r2SCAN+SOC gives BaCu₄As₂ (R3̄m) a D(E) averaged from about 0.4 eV below to about 0.4 eV above E_F of 0.244 states/eV per atom.

r²SCAN gives S substituting for Sb (site 3 of 3) in In6AsSb5 (P-1) (1 in 10) a D(E) averaged from about 0.4 eV below to about 0.4 eV above E_F of 0.480 states/eV per atom.

r²SCAN predicts that a Pb(Sb) center in A15 V₃Sb (site fraction 1/8) has a D(E) averaged from about 0.4 eV below to about 0.4 eV above E_F of 0.781 states/eV per atom.

rMS-RPBEl predicts that a Pt(Cu) center in CoCuAl (F4̄3m) (site fraction 1/8) has a D(E) averaged from about 0.4 eV below to about 0.4 eV above E_F of 0.578 states/eV per atom, a spin polarization near the Fermi level of -32.09 %, a total spin magnetic moment of the cell of 13.24 Bohr magnetons and a largest local magnetic moment (spin contribution) of 1.677 Bohr magnetons.

r²SCAN predicts that a Tl(Ga) center in BaSr₂Ga₂Al₃ (P6₃/mmc) (site fraction 1/8) has a D(E) averaged from about 0.4 eV below to about 0.4 eV above E_F of 0.377 states/eV per atom.

PBEsol gives Mg₃ZnPt₆Si₂ (R3m) a D(E) averaged from about 0.4 eV below to about 0.4 eV above E_F of 0.257 states/eV per atom and a highest Γ-point phonon frequency of the simulation cell of 480.4 cm⁻¹.

optB86b-vdW gives Pt2NiCu9 (Cmmm) a D(E) averaged from about 0.4 eV below to about 0.4 eV above E_F of 0.582 states/eV per atom.

r2SCAN+SOC predicts that Au₁₂AgZn₃ (P4/mmm) has a D(E) averaged from about 0.4 eV below to about 0.4 eV above E_F of 0.291 states/eV per atom.

r2SCAN+D3(BJ)-ATM+SOC predicts that a neutral Au(Sn) center (next to 2 Sn) in Sr₃AuSn₃ (P1̄) (calculated in a cell of 28 atoms) has a D(E) averaged from about 0.4 eV below to about 0.4 eV above E_F of 0.384 states/eV per atom.

r²SCAN predicts that Mg3Au (P31m) has a D(E) averaged from about 0.4 eV below to about 0.4 eV above E_F of 0.270 states/eV per atom.

WC predicts that Zr₃Ti₄N₇ (R3̄m) has a D(E) averaged from about 0.4 eV below to about 0.4 eV above E_F of 0.384 states/eV per atom.

r²SCAN gives Pd₈CuIn₂ (C2/m) a D(E) averaged from about 0.4 eV below to about 0.4 eV above E_F of 0.565 states/eV per atom.

HSE06 predicts that a Ba(Sr) center (site 2 of 2) in Sr₃ScFe₂O₉ (P3̄m1) (site fraction 1/9) has a D(E) averaged from about 0.4 eV below to about 0.4 eV above E_F of 0.105 states/eV per atom, a spin polarization near the Fermi level of 96.34 %, a total spin magnetic moment of the cell of 21 Bohr magnetons and a largest local magnetic moment (spin contribution) of 3.415 Bohr magnetons.

vdW-DF-C09 gives an Al(In) center (site 1 of 2) in In₃Te₄ (R3̄m) (site fraction 1/12) (remark: doubtful) a D(E) averaged from about 0.4 eV below to about 0.4 eV above E_F of 0.262 states/eV per atom.

r2SCAN+rVV10+SOC gives Sc substituting for Hf (site 1 of 2) in Hf3ZrC4 (P4/mmm) (1 in 12) a D(E) averaged from about 0.4 eV below to about 0.4 eV above E_F of 0.149 states/eV per atom.

BEEF-vdW gives a Cl(Se) center in Hf₂TaS₄Se₂ (P1̄) (site fraction 1/8) a D(E) averaged from about 0.4 eV below to about 0.4 eV above E_F of 0.304 states/eV per atom.

r²SCAN gives a neutral Hf(V) center (site 1 of 2) in HfV₃C₄ (R3̄m) (calculated in a cell of 32 atoms) a D(E) averaged from about 0.4 eV below to about 0.4 eV above E_F of 0.397 states/eV per atom.

optPBE-vdW gives a Ru(Pt) center in 1T-PtSe₂ (P3̄m1) (site fraction 1/9) a D(E) averaged from about 0.4 eV below to about 0.4 eV above E_F of 0.345 states/eV per atom.

r2SCAN+D3(BJ) predicts that Sn₂TaSe₆ (R3̄) has a D(E) averaged from about 0.4 eV below to about 0.4 eV above E_F of 0.252 states/eV per atom.

HSE12s predicts that Ta₅Te₄ (I4/m) has a D(E) averaged from about 0.4 eV below to about 0.4 eV above E_F of 0.433 states/eV per atom.

HSE06 predicts that a neutral Au-on-Pd antisite in Pd3Au3Ag (P63/m) (28-atom cell) (remark: doubtful: the average over energy may be far from the value at the Fermi level itself, and can even change the other way) has a D(E) averaged from about 0.4 eV below to about 0.4 eV above E_F of 0.261 states/eV per atom.

HSE06 predicts that Y₂VIr₂Rh (C2/m) has a D(E) averaged from about 0.4 eV below to about 0.4 eV above E_F of 0.359 states/eV per atom.

r2SCAN+D3(BJ) predicts that a Sb(Mo) center in MoVS₂Se₂ (P6̄m2) (site fraction 1/4) has a D(E) averaged from about 0.4 eV below to about 0.4 eV above E_F of 0.374 states/eV per atom, a spin polarization near the Fermi level of 3.71 % and a largest local magnetic moment (spin contribution) of 1.211 Bohr magnetons.

HSE06 predicts that Pd₅Au₂Ag (Pbam) has a D(E) averaged from about 0.4 eV below to about 0.4 eV above E_F of 0.575 states/eV per atom.

HSE06 gives Ta23TiAl6C18 (P31m) a D(E) averaged from about 0.4 eV below to about 0.4 eV above E_F of 0.256 states/eV per atom.

r²SCAN predicts that a Sb(Cu) center in Cu₃Sn (P6₃/mmc) (site fraction 1/18) has a D(E) averaged from about 0.4 eV below to about 0.4 eV above E_F of 0.271 states/eV per atom.

HSE06 predicts that Pt₂Pd₃ (I4/mmm) has a D(E) averaged from about 0.4 eV below to about 0.4 eV above E_F of 1.208 states/eV per atom.

PBEsol gives a neutral Nb vacancy in HfTa2NbC4 (Pmm2) (32-atom cell) (remark: doubtful) a D(E) averaged from about 0.4 eV below to about 0.4 eV above E_F of 0.271 states/eV per atom.

HISS gives NbMoSe₃Te (Pmn2₁) a D(E) averaged from about 0.4 eV below to about 0.4 eV above E_F of 0.448 states/eV per atom.

r²SCAN predicts that La substituting for Ba in Ba3Mg4Zn4 (I-42m) (1 in 9) has a D(E) averaged from about 0.4 eV below to about 0.4 eV above E_F of 0.770 states/eV per atom.

r²SCAN predicts that a neutral v(Ni) center (8-fold site) in YNi₄Ga₆ (P6̄m2) (calculated in a cell of 33 atoms) has a D(E) averaged from about 0.4 eV below to about 0.4 eV above E_F of 0.372 states/eV per atom.

r²SCAN gives a Ga(Al) center (next to 12 Al) in CuAl₄ (I4/mmm) (site fraction 1/20) a D(E) averaged from about 0.4 eV below to about 0.4 eV above E_F of 0.295 states/eV per atom.